{"compound": "amorphous InGaZnO4", "system": "In atom (bonded to 5 O and 1 H; to 6 O without the defect; 2.18 Å from the defect) at an O vacancy holding one H (charge +1; as H on metal; the missing O was bonded to 2 In and 1 Ga; nearest metals Ga at 1.8 Å, In at 2.2 Å, In at 3.0 Å, Ga at 3.7 Å and Ga at 3.7 Å)", "method": "r2SCAN", "remark": "not checked against measurements; a learned potential made the glass; without the cell's charged background, about 0.2 eV higher per unit of positive charge; with the core hole its sign may differ", "In 1s XPS binding energy shift (initial-state approximation) referenced to the mean of all In sites in the defect-free film [eV]": 0.12, "In 1s binding energy shift without final-state effects, relative to the same atom in the absence of the defect [eV]": 0.61}
{"compound": "amorphous multicomponent oxide with In, Ga and Zn cations in a mole ratio of 5:1:6", "system": "In atom (neighbours O at 2.11, 2.13, 2.16, 2.19 and 2.21 Å; nearest metal Zn at 3.17 Å; 2.5 Å from the defect) at interstitial H (charge +1; as a hydroxyl; nearest metals Zn at 2.5 Å, In at 2.5 Å, Ga at 2.6 Å, Zn at 2.7 Å and Zn at 3.0 Å)", "method": "r2SCAN", "remark": "not checked against measurements; a learned potential made the glass; includes a lasting rearrangement of the glass; without the cell's charged background, about 0.2 eV higher per unit of positive charge; with the core hole its sign may differ", "In 1s XPS binding energy shift (initial-state approximation) referenced to the mean of all In sites in the defect-free film [eV]": 0.58, "In 1s binding energy shift without final-state effects, relative to the same atom in the absence of the defect [eV]": 0.25}
{"compound": "amorphous multicomponent oxide with In, Ga and Zn cations in a mole ratio of 3:1:2", "system": "In atom (bonded to 5 O; 2.53 Å from the defect) at an O vacancy holding one H (charge +1; as H on metal; the missing O was bonded to 3 In and 1 Zn; nearest metals Zn at 1.8 Å, In at 2.1 Å, In at 2.5 Å, In at 2.6 Å and Zn at 3.6 Å)", "method": "r2SCAN", "remark": "not checked against measurements; a learned potential made the glass; without the cell's charged background, about 0.2 eV higher per unit of positive charge; with the core hole its sign may differ", "In 1s XPS binding energy shift (initial-state approximation) referenced to the mean of all In sites in the defect-free film [eV]": 0.06, "In 1s binding energy shift without final-state effects, relative to the same atom in the absence of the defect [eV]": 0.25}
{"compound": "amorphous multicomponent oxide with In, Ga and Zn cations in a mole ratio of 2:1:2", "system": "In atom (bonded to 6 O; 3.41 Å from the defect) at interstitial H (charge +1; as a hydroxyl; nearest metals In at 2.6 Å, In at 2.7 Å, Zn at 2.7 Å, Zn at 2.8 Å and Zn at 3.0 Å)", "method": "r2SCAN", "remark": "not checked against measurements; a learned potential made the glass; without the cell's charged background, about 0.2 eV higher per unit of positive charge; with the core hole its sign may differ", "In 1s XPS binding energy shift (initial-state approximation) referenced to the mean of all In sites in the defect-free film [eV]": -0.24, "In 1s binding energy shift without final-state effects, relative to the same atom in the absence of the defect [eV]": 0.15}
{"compound": "amorphous multicomponent oxide with In, Ga and Zn cations in a mole ratio of 2:1:3", "system": "In atom (with a share of the trapped electrons; neighbours O at 2.11, 2.13 and 2.17 Å; nearest metal Zn at 2.63 Å; 1.23 Å from the defect) at an O vacancy (charge 0; the missing O was bonded to 1 In and 2 Zn; nearest metals In at 1.2 Å, Zn at 2.3 Å, Zn at 2.4 Å, In at 3.0 Å and Zn at 3.1 Å)", "method": "r2SCAN", "remark": "not checked against measurements; a learned potential made the glass; includes a lasting rearrangement of the glass; with the core hole its sign may differ", "In 1s XPS binding energy shift (initial-state approximation) referenced to the mean of all In sites in the defect-free film [eV]": 0.47, "In 1s binding energy shift without final-state effects, relative to the same atom in the absence of the defect [eV]": 0.19}
{"compound": "amorphous In₂O₃", "system": "In atom (bonded to 5 O; 2.47 Å from the defect) at an O vacancy holding one H (charge +1; as H on metal; the missing O was bonded to 3 In; nearest metals In at 2.0 Å, In at 2.2 Å, In at 2.5 Å, In at 3.2 Å and In at 3.7 Å)", "method": "r2SCAN", "remark": "not checked against measurements; a learned potential made the glass; without the cell's charged background, about 0.2 eV higher per unit of positive charge; with the core hole its sign may differ", "In 1s XPS binding energy shift (initial-state approximation) referenced to the mean of all In sites in the defect-free film [eV]": 0.13, "In 1s binding energy shift without final-state effects, relative to the same atom in the absence of the defect [eV]": 0.47}
{"compound": "amorphous multicomponent oxide with In, Ga and Zn cations in a mole ratio of 5:1:3", "system": "In atom (bonded to 6 O; 3.72 Å from the defect) at an O vacancy holding two H (charge +2; as one H on metal and a hydroxyl; the missing O was bonded to 3 In and 1 Ga; nearest metals Ga at 1.8 Å, In at 2.3 Å, In at 2.3 Å, In at 2.3 Å and In at 3.5 Å)", "method": "r2SCAN", "remark": "not checked against measurements; a learned potential made the glass; without the cell's charged background, about 0.2 eV higher per unit of positive charge; with the core hole its sign may differ", "In 1s XPS binding energy shift (initial-state approximation) referenced to the mean of all In sites in the defect-free film [eV]": -0.10, "In 1s binding energy shift without final-state effects, relative to the same atom in the absence of the defect [eV]": -0.07}
{"compound": "amorphous multicomponent oxide with In, Ga and Zn cations in a mole ratio of 4:2:3", "system": "In atom (bonded to 6 O; 3.13 Å from the defect) at interstitial H (charge -1; as H on metal; nearest metals Zn at 1.6 Å, In at 2.1 Å, In at 2.9 Å, In at 3.0 Å and In at 3.1 Å)", "method": "r2SCAN", "remark": "not checked against measurements; a learned potential made the glass; usually not the lowest form at this charge; without the cell's charged background, about 0.2 eV higher per unit of positive charge; with the core hole its sign may differ", "In 1s XPS binding energy shift (initial-state approximation) referenced to the mean of all In sites in the defect-free film [eV]": -0.56, "In 1s binding energy shift without final-state effects, relative to the same atom in the absence of the defect [eV]": 0.00}
{"compound": "amorphous multicomponent oxide with In, Ga and Zn cations in a mole ratio of 4:1:1", "system": "In atom (bonded to 4 O; 3.72 Å from the defect) at an O vacancy holding one H (charge +1; as H on metal; the missing O was bonded to 2 In, 1 Ga and 1 Zn; nearest metals In at 2.1 Å, Ga at 2.1 Å, In at 2.2 Å, Zn at 2.4 Å and Zn at 3.4 Å)", "method": "r2SCAN", "remark": "not checked against measurements; a learned potential made the glass; without the cell's charged background, about 0.2 eV higher per unit of positive charge; with the core hole its sign may differ", "In 1s XPS binding energy shift (initial-state approximation) referenced to the mean of all In sites in the defect-free film [eV]": 0.50, "In 1s binding energy shift without final-state effects, relative to the same atom in the absence of the defect [eV]": 0.12}
{"compound": "amorphous multicomponent oxide with In, Ga and Zn cations in a mole ratio of 1:2:1", "system": "In atom (bonded to 6 O; 3.40 Å from the defect) at an O vacancy holding two H (charge +2; as one H on metal and a hydroxyl; the missing O was bonded to 1 In, 2 Ga and 1 Zn; nearest metals Ga at 1.7 Å, Ga at 2.2 Å, In at 2.4 Å, Zn at 2.5 Å and Zn at 3.6 Å)", "method": "r2SCAN", "remark": "not checked against measurements; a learned potential made the glass; without the cell's charged background, about 0.2 eV higher per unit of positive charge; with the core hole its sign may differ", "In 1s XPS binding energy shift (initial-state approximation) referenced to the mean of all In sites in the defect-free film [eV]": 0.07, "In 1s binding energy shift without final-state effects, relative to the same atom in the absence of the defect [eV]": 0.35}
{"compound": "non-crystalline In-Ga oxide of metal composition In:Ga = 2:1", "system": "In atom (bonded to 6 O; 3.49 Å from the defect) at interstitial H (charge -1; as a hydroxyl; nearest metals Ga at 2.4 Å, In at 2.5 Å, Ga at 2.6 Å, In at 2.6 Å and In at 2.7 Å)", "method": "r2SCAN", "remark": "not checked against measurements; a learned potential made the glass; metals trap two of the electrons, and in HSE06 such forms are almost never as stable as charge +1; without the cell's charged background, about 0.2 eV higher per unit of positive charge; with the core hole its sign may differ", "In 1s XPS binding energy shift (initial-state approximation) referenced to the mean of all In sites in the defect-free film [eV]": 0.17, "In 1s binding energy shift without final-state effects, relative to the same atom in the absence of the defect [eV]": 0.04}
{"compound": "amorphous multicomponent oxide with In, Ga and Zn cations in a mole ratio of 2:2:1", "system": "In atom (bonded to 5 O; 2.63 Å from the defect) at interstitial H (charge -1; as a hydroxyl; nearest metals In at 2.6 Å, In at 2.6 Å, In at 2.8 Å, Zn at 3.1 Å and In at 3.2 Å)", "method": "r2SCAN", "remark": "not checked against measurements; a learned potential made the glass; metals trap two of the electrons, and in HSE06 such forms are almost never as stable as charge +1; includes a lasting rearrangement of the glass; without the cell's charged background, about 0.2 eV higher per unit of positive charge; with the core hole its sign may differ", "In 1s XPS binding energy shift (initial-state approximation) referenced to the mean of all In sites in the defect-free film [eV]": 0.25, "In 1s binding energy shift without final-state effects, relative to the same atom in the absence of the defect [eV]": 0.19}
{"compound": "amorphous multicomponent oxide with In, Ga and Zn cations in a mole ratio of 2:1:1", "system": "In atom (bonded to 5 O; 3.73 Å from the defect) at interstitial H (charge -1; as a hydroxyl; nearest metals Zn at 2.5 Å, Zn at 2.6 Å, Ga at 2.7 Å, In at 2.8 Å and Ga at 3.0 Å)", "method": "r2SCAN", "remark": "not checked against measurements; a learned potential made the glass; the structure isn't a minimum in HSE06; metals trap two of the electrons, and in HSE06 such forms are almost never as stable as charge +1; includes a lasting rearrangement of the glass; without the cell's charged background, about 0.2 eV higher per unit of positive charge; with the core hole its sign may differ", "In 1s XPS binding energy shift (initial-state approximation) referenced to the mean of all In sites in the defect-free film [eV]": -0.01, "In 1s binding energy shift without final-state effects, relative to the same atom in the absence of the defect [eV]": 0.20}
{"compound": "non-crystalline In-Zn oxide of metal composition In:Zn = 1:3", "system": "In atom (bonded to 5 O; 3.67 Å from the defect) at an O vacancy (charge 0; the missing O was bonded to 1 In and 3 Zn; nearest metals In at 1.7 Å, Zn at 1.8 Å, Zn at 1.9 Å, Zn at 2.3 Å and Zn at 3.4 Å)", "method": "r2SCAN", "remark": "not checked against measurements; a learned potential made the glass; with the core hole its sign may differ", "In 1s XPS binding energy shift (initial-state approximation) referenced to the mean of all In sites in the defect-free film [eV]": 0.06, "In 1s binding energy shift without final-state effects, relative to the same atom in the absence of the defect [eV]": -0.06}
{"compound": "amorphous In-Zn oxide (In:Zn = 1:1)", "system": "In atom (bonded to 6 O; 3.35 Å from the defect) at an O vacancy holding one H (charge -1; as H on metal; the missing O was bonded to 2 In and 1 Zn; nearest metals In at 1.6 Å, In at 1.8 Å, Zn at 2.3 Å, In at 3.2 Å and In at 3.3 Å)", "method": "r2SCAN", "remark": "not checked against measurements; a learned potential made the glass; the structure isn't a minimum in HSE06; it may ionize in a larger cell; metals trap two of the electrons, and in HSE06 such forms are almost never as stable as charge +1; without the cell's charged background, about 0.2 eV higher per unit of positive charge; with the core hole its sign may differ", "In 1s XPS binding energy shift (initial-state approximation) referenced to the mean of all In sites in the defect-free film [eV]": -0.08, "In 1s binding energy shift without final-state effects, relative to the same atom in the absence of the defect [eV]": -0.22}